{"compound": "B2 YRh", "space_group": "Pm-3m, cubic", "method": "PBE+D3", "spin moment per Rh atom [μB]": 0.00}
{"compound": "Ag6Mo10O33", "space_group": "P-1, triclinic", "method": "DFT-LDA", "remark": "it relaxed far from the starting structure", "static dielectric constant κ": 14.9, "measured": "static permittivity = 14 (ceramic, microwave, sintered at 500 C)"}